Computed values

DFT-PBEsol gives the (105) surface of Mn2RhPb (I-4m2) a surface energy per unit area of 1.30 J/m2. DFT-r2SCAN gives the (01-12) surface plane of rhombohedral SrCd(CO3)2 (R-3) a surface energy per unit area of 0.55 J/m2.